Computed values

According to DFT-PBE, the (111) surface of L12 TiCo3 (space group Pm-3m) (10.2 Å film) has an E_vac − E_F of 4.44 eV.